| Compound | Symmetry | Theory | Remark | Formation energy from the elements [eV atom⁻¹] |
|---|---|---|---|---|
| AlTi$_{4}$SiC$_{2}$ | P$\bar{6}$m2 | GGA-PBEsol | - | -0.83 |
| CuPd$_{2}$Mg | Fm$\bar{3}$m | vdW-DF3-opt2 | doubtful: it includes the strain energy of another functional's geometry | -0.49 |
| SnAu$_{8}$ | I4/mmm | GGA-PBEsol | - | -0.02 |
| Al$_{2}$BaSe$_{2}$Te$_{2}$ | Cccm | DFT-LDA | doubtful: it includes the strain energy of another functional's geometry | -1.05 |